Calculated properties

At the r2SCAN level, tetragonal ZnO (space group P4₂/mnm, tetragonal) shows a magnetization M of 0.00 μB/atom. In the lab, ZnO (P63mc) shows a saturation moment per atom of 0.0045 μB (298 K, defect-induced magnetism, 480 nm thick film, maximum versus thickness; bulk is diamagnetic, SQUID magnetometry).
According to r2SCAN+rVV10, monoclinic HgSn₃SbAs (space group P2₁/m, monoclinic) has a magnetization M of 0.00 μB/atom.
At the HSE06 level, hexagonal RaNiO₃ (space group P6₃/mmc, hexagonal) shows a magnetization M of 0.00 μB/atom.
At the r2SCAN+rVV10 level, La6YS8 (space group Fm-3m) shows a magnetization M of 0.00 μB/atom.
At the r2SCAN level, tetragonal Ti₃Cu (space group P4/mmm, tetragonal) shows a magnetization M of 1.03 μB/atom.
According to r2SCAN+U, MgMnPt2O6 (space group R3) has a magnetization M of 0.00 μB/atom.
According to r2SCAN, hexagonal Li₄SiB₂ (space group P-6m2, hexagonal) has a magnetization M of 0.00 μB/atom.
According to r2SCAN+rVV10, tetragonal ZnSi₂As₂ (space group I4₁/amd, tetragonal) has a magnetization M of 0.00 μB/atom.
At the r2SCAN level, rhombohedral Na₃Pt₂ (space group R-3c, rhombohedral) (remark: the magnetic order is undecided) shows a magnetization M of 0.00 μB/atom.
According to r2SCAN, hexagonal AlRhO₃ (space group P6₃/mmc, hexagonal) has a magnetization M of 0.00 μB/atom.
According to r2SCAN+rVV10, orthorhombic Al₄As₂S₃ (space group Pca2₁, orthorhombic) has a magnetization M of 0.00 μB/atom.
At the r2SCAN level, Cs8Mg3Zn9Te16 (space group P2) shows a magnetization M of 0.00 μB/atom.
According to PBE0, cubic Sr₂TiGeO₆ (space group Fm-3m, cubic) has a magnetization M of 0.00 μB/atom.
At the HSE06 level, CaTa2O4 (space group Cmm2) shows a magnetization M of 0.00 μB/atom.
At the r2SCAN+rVV10 level, orthorhombic HgTe (space group Pnma, orthorhombic) shows a magnetization M of 0.00 μB/atom.
According to r2SCAN, NaGdTi2O6 (space group Cmc21) has a magnetization M of 0.00 μB/atom.